Simulation summary

Compound; System; Functional; Remark; Segregation energy from its most stable site in bulk W (negative if bound) (most stable site) [eV]
P at the Σ3 (112)[1-10] symmetric tilt grain boundary (coherent twin) in bcc W; 1.36 solute atoms per nm²; RPBE; the same calculation in r2SCAN missed its lab check; -0.61